NaAg₃I₄ in P4̄3m | r2SCAN (remark: doubtful: it includes the strain energy of another functional's geometry) | alloy formation enthalpy from the F4̄3m parent compounds AgI and NaI 6.479 meV/atom
Na₃AgI₄ in P4̄3m | r2SCAN (remark: doubtful: it includes the strain energy of another functional's geometry) | alloy formation enthalpy from the F4̄3m parent compounds AgI and NaI 6.594 meV/atom